Task: estimate the r2SCAN meta-GGA result for a Ga atom (bonded to 4 O; 3.85 Å from the defect) at an O vacancy holding two H (charge +2; as one H on metal and a hydroxyl; the missing O was bonded to 1 In, 1 Ga and 1 Zn; nearest metals Zn at 1.9 Å, Ga at 2.0 Å, In at 2.5 Å, Ga at 2.7 Å and Ga at 3.1 Å) in InGaZnO4 in the amorphous phase (remark: such values missed their lab check; a learned potential made the glass).
Answer: C_Q(⁷¹Ga) 27.8 MHz and asymmetry parameter of the nuclear quadrupole interaction 0.46